DFT results

Compound, Symmetry, Theory, Absolute reflectance anisotropy between polarizations at 800 nm [points], Second-largest principal plasma energy ħω_p as a fraction of the largest
CaPd2Si2, "I4/mmm, No. 139", r2SCAN, 10, 0.94